1. SrRhAs in P6₃/mmc, (112̄0) surface, 6.2 Å film: HSE06 (remark: doubtful: it includes the strain energy of another functional's geometry) surface energy per unit area 0.9 J/m2
2. BSi₂P in I4̄2d, (110) surface, 8.8 Å film: SevenNet-l3i5 (machine-learned potential) surface energy per unit area 1.3 J/m2
3. AuBiOS in Cmme, neutral H interstitial, 32-atom cell, from the pure elements: LDA (remark: doubtful: it includes the strain energy of another functional's geometry) formation enthalpy 0.9 eV
4. MoVS₄, isolated sheet: r2SCAN WF 6.1 eV
5. Ru₄Pt₃ in I4/mmm, (110) surface, 9.5 Å film: r2SCAN average nearest-neighbor distance 2.592 Å, distance between the top and bottom atomic planes of the slab 7.639 Å, shortest interatomic distance 2.501 Å
6. Al3PAs2 in Pm, neutral P-on-Al antisite (site 3 of 6), 48-atom cell: MS1 calculated largest gap near E_F 1.153 eV, calculated energy separation between the highest filled and lowest empty states 0.341 eV
7. rock-salt NpP, Hf incorporated on the Np sublattice, 1 in 16: HSE06 DOS within ~0.4 eV of E_F 0.362 states/eV per atom, DOS spin polarization near E_F 44.94 %, total magnetic moment per cell 57.66 μB, highest spin moment of any atom 3.460 μB
8. B2 GdCu, (110) surface, 12.2 Å film: HSE06 (remark: doubtful) magnetic moment 3.8 μB per atom
9. Pd₃AgHg₃ in C2/m: r2SCAN DOS within ~0.4 eV of E_F 0.269 states/eV per atom
10. Ta₄WC₂N₃ in Cm, neutral N on the C site (site 2 of 2), 30-atom cell: r2SCAN average displacement of first-nearest-neighbor atoms away from the defect site 0.007 Å, maximum host-atom displacement 0.012 Å
11. RhNi₃ in Pm3̄m: LDA DOS within ~0.2 eV of E_F 1.932 states/eV per atom, mean Fermi velocity ⟨v_F⟩ 2.214 10⁵ m/s, DOS spin polarization near E_F -29.38 %, highest spin moment of any atom 0.534 μB
12. Au₂GeSb in Pmmn: PBEsol (remark: without LO-TO splitting) ω_max(Γ) 184 cm⁻¹
13. HgSnBi₂ in Fm3̄m, (110) surface, 8.1 Å film: WC (remark: doubtful) DOS within ~0.2 eV of E_F 0.586 states/eV per atom
14. RhCo₄Al₅ in P4/mmm, Cu incorporated on the Rh sublattice, 1 in 4: r2SCAN substitution energy E_sub 1.9 eV
15. Ca₄MnCoTa₂O₁₂ in P1̄: SevenNet-0 (machine-learned potential) G_VRH 48.34 GPa, Young's modulus E in the Hill approximation 127.6 GPa, ω_max(Γ) of the simulation cell 803.7 cm⁻¹, ν_VRH 0.320, polycrystalline P-wave velocity 5.650 km s⁻¹, transverse elastic wave velocity in the polycrystal 2.906 km s⁻¹
16. Nb₆WZn in I4/mmm: PBEsol DOS within ~0.4 eV of E_F 0.983 states/eV per atom
17. Pt3Cu2In in Cmmm: r2SCAN formation enthalpy -0.3 eV/atom
18. Ba2PbF6 in Immm: MACE-MPA-0 (machine-learned potential) average volume per atom 20 Å³/atom
19. Ca₃Ag₂Ga in P4/mmm: HSE06 DOS within ~0.4 eV of E_F 0.481 states/eV per atom
20. ordered In₀.₆Al₀.₄N in R3̄m, neutral missing In atom (site 1 of 2), 40-atom cell: r2SCAN average displacement of first-nearest-neighbor atoms away from the defect site 0.100 Å, maximum host-atom displacement 0.121 Å
21. LaZn₂In in Pmma, (001) surface, 15.3 Å film: LDA WF 3.7 eV
22. ZrNi₂Si₂ in P4/nmm, (100) surface, 5.7 Å film: r2SCAN+rVV10 WF 4.6 eV
23. AlCl₃, isolated sheet: mBEEF ionisation energy 8.6 eV
24. In₆Ga₂PtO₈ in Fm3̄m: HSE06 G_VRH 61.36 GPa, Young's modulus E in the Hill approximation 161.3 GPa, stiffness matrix element C11 267.1 GPa, stiffness matrix element C12 83.28 GPa, stiffness matrix element C44 46.57 GPa, ν_VRH 0.314